First-principles data

At the r2SCAN+rVV10 level, a surface Pt atom (bonded to 9 Pt, and to Mo of the adsorbate; 0.1 Å above the adsorbate-free surface's top heavy atom) beside intact adsorbed MoO2Cl2 on bare Pt(111) (coverage 0.94 per nm²) (remark: partly dissociated, with a bond stretched by over 18%) shows a min. Pt-Pt bond distance of 2.72 Å, a length of the longest platinum–platinum bond of 2.93 Å and a Pt–Mo bond length to the adsorbate of 2.48 Å.